Simulation summary

r2SCAN run on InAl4BAs6 (P3m1), Ti substituting for In, 1 in 4 (remark: doubtful) finished: substitution energy = -0.41 eV
PBEsol run on Rb3RhF6 (P-1, no. 2), neutral fluorine monovacancy (V_F) (site 1 of 3), 30-atom supercell finished: calculated widest gap near the Fermi level = 0.754 eV, calculated gap between filled and empty levels = 0.754 eV
PBEsol run on Mo2VSe5Te, niobium atom occupying a molybdenum lattice site (Nb_Mo) (next to 4 Se and 2 Te) in a sheet, substituted fraction x = 1/6 (remark: doubtful) finished: work function = 5.38 eV
PBEsol+DMFT run on Fe2Ge, (110) film, about 11 Å thick, with Ru for the outermost Fe finished: calculated band gap = 0.00 eV
r2SCAN run on MgLaIr2Ge2 (P-3m1, no. 164) finished: volume = 19.0 Å³ per atom
rVV10 run on YSiTe3 (P-31m, no. 162), sheet, number of layers: 2 finished: electron affinity = 4.85 eV
r2SCAN run on Sc3Pt3CuGe2 (P31m) finished: density of states within about 0.4 eV of the Fermi level = 0.482 states/eV per atom
LDA run on Ag3SbS2Se2 (P1, no. 1) (remark: doubtful: the gap is so narrow that the bands may be crossed or inverted) finished: calculated band gap = 0.03 eV
PBEsol run on Mn2NiAl3(101) slab (P4/mmm, no. 123), slab thickness = 8.0 Å finished: surface energy = 2.29 J/m²
SevenNet-0 (machine-learned potential) run on NbS (P3m1, no. 156), cadmium atom occupying a niobium lattice site (Cd_Nb), substituted fraction x = 1/18 finished: substitution energy = 2.44 eV
r2SCAN run on beta1-Cu3Al, palladium atom occupying an aluminum lattice site (Pd_Al), substituted fraction x = 1/8 (remark: doubtful) finished: substitution energy = 0.56 eV
r2SCAN+D3(BJ) run on Ga2AlTe3 (C2/m, no. 12), neutral oxygen in an interstitial position (O_i), 36-atom supercell finished: calculated widest gap near the Fermi level = 1.619 eV, calculated gap between filled and empty levels = 1.619 eV
PBEsol+U run on PuOBr(100) slab (P4/nmm, no. 129), slab thickness = 10.1 Å finished: magnetic moment = 1.67 μB per atom
r2SCAN run on In5Al2Sb7 (Cm, no. 8), cadmium atom occupying an indium lattice site (Cd_In) (site 1 of 5), substituted fraction x = 1/15 finished: substitution energy = 0.61 eV
BLYP run on TiIrAu (C2/m, no. 12), silver atom occupying an iridium lattice site (Ag_Ir), substituted fraction x = 1/12 (remark: doubtful: it includes the strain energy of another functional's geometry) finished: substitution energy = 0.82 eV
HSEsol run on HgZn4Te5(100) slab (I-4m2, no. 119), slab thickness = 8.7 Å finished: calculated band gap = 2.02 eV
r2SCAN run on SnGeS3 (P21/c, no. 14), sheet, number of layers: 1 finished: ionization energy = 5.84 eV
r2SCAN run on Pd3NiSi4 (Pm, no. 6) finished: lattice constant a = 5.513 Å, lattice constant b = 3.389 Å, lattice constant c = 6.027 Å
PET-OMat-S (machine-learned potential) run on La2Y2Zn3Ga (R3m, no. 160) finished: volume = 25.0 Å³ per atom
vdW-DF2 run on GaAlS3(010) slab (Pnma, no. 62), slab thickness = 3.6 Å (remark: doubtful: it includes the strain energy of another functional's geometry) finished: surface energy = 0.21 J/m²
r2SCAN run on Pd5Ag2CuAuSn3 (Cm, no. 8) finished: density = 11.21 g/cm³, mean distance to the nearest neighbour = 2.724 Å, lattice constant a = 14.60 Å, lattice constant b = 4.026 Å, lattice constant c = 8.389 Å, β of the conventional cell = 124.9 °
HSE06 run on CaHfCu4Al2 (P-6m2, no. 187), neutral antisite calcium on the hafnium sublattice (Ca_Hf), 32-atom supercell finished: density of states within about 0.4 eV of the Fermi level = 0.352 states/eV per atom
HSE06 run on SrCl4 (P-1, no. 2) finished: calculated band gap = 4.48 eV
OFR2 run on Mg4La2PdAu (Amm2, no. 38), platinum atom occupying a gold lattice site (Pt_Au), substituted fraction x = 1/4 (remark: doubtful: it includes the strain energy of another functional's geometry) finished: substitution energy = -0.82 eV